Simulation summary

formula; symmetry; case; functional; result; experimental value
RuB4; P42/nmc; (111) surface; r2SCAN; γ_surf 2.3 J m-2; -
ordered Sr0.5Ca0.5AuAs; P63/mmc; -; r2SCAN; "density 7.89 g/cm3; energy above the convex hull of competing phases 12 meV/atom; cohesive energy 3.76 eV/atom; D(E_F) 0.13 per eV per atom"; -
HgZnAs4; P1; -; r²SCAN+rVV10; formation enthalpy -0.1 eV/atom; -
AgNaSiF6; P21212; -; r2SCAN; formation enthalpy -2.9 eV/atom; -
Bi4Zn3NiSc; P1; -; r²SCAN+rVV10; "density 8.96 g/cm3; energy above the convex hull of competing phases 67 meV/atom; cohesive energy 2.92 eV/atom; D(E_F) 0.27 per eV per atom"; -
LaNiInRuO6; P42; -; r²SCAN+U; calculated band-gap energy 0.6 eV; -
Ga3Br5; C2/m; -; r²SCAN+rVV10; V/N 32 A^3/atom; -
iron(III) vanadate (FeVO4); Cc; -; r²SCAN+U; calculated direct band gap 2.09 eV; FeVO4 (P-1): optical gap 2.1 eV
cubic boron monoarsenide; -; -; r²SCAN+rVV10; formation enthalpy -0.1 eV/atom; -
W3Ag10O14; P2; -; r2SCAN; "density 7.45 g/cm3; energy above the convex hull of competing phases 44 meV/atom; cohesive energy 4.51 eV/atom"; -
cupric ferrite (CuFe2O4); Imma; -; r²SCAN+U; bulk elastic modulus 177 GPa; -
copper(II) oxysulfate (Cu2O(SO4)); Fddd; -; r²SCAN+U; "largest altermagnetic band splitting 0.34 eV; mean altermagnetic spin-splitting energy ⟨ΔE⟩ 0.070 eV; energy of the lowest non-altermagnetic order relative to the lowest altermagnetic order 3.9 meV per magnetic atom"; -
LaNb2O6; Pnma; -; r2SCAN; V/N 13 A^3/atom; -
La2Si3; Fmmm; -; r2SCAN; magnetic moment per atom 0.0 μ_B/atom; -
La2PdIrO6; Pbca; -; r2SCAN; formation enthalpy -2.2 eV/atom; -
Ac2O2Se; Pnma; -; r²SCAN+rVV10; "modulus of elasticity in shear 37 GPa; Young's modulus E 98 GPa"; -